DFT results

Formula & Case & Functional & Remark & log k (base 10, s⁻¹) referenced to the adsorbed state, T = 100 °C & log k (base 10, s⁻¹) referenced to the adsorbed state, T = 200 °C & log k (base 10, s⁻¹) referenced to the adsorbed state, T = 300 °C & log k (base 10, s⁻¹) referenced to the adsorbed state, T = 400 °C \\
\hline
SiO2(101) surface (α-cristobalite) bearing 4.9 OH/nm² as single silanols & reaction O-SnMe(NMe2)2* + O3 → O-Sn(NMe2)2(OOOMe)* (oxidant's insertion; following O-H* + SnMe(NMe2)3 → O-SnMe(NMe2)2* + HNMe2; the grafted Sn is bonded to one O of the surface), periodic surface cell, 1.63 nm² & transition-state theory on r²SCAN+rVV10 & not checked against measurements; a spin crossing wasn't calculated; a structure isn't fully relaxed; its electronic state is in doubt; one determinant describes ozone poorly; the surface has already gained unpaired spins & -0.5 & 2.4 & 4.2 & 5.5 \\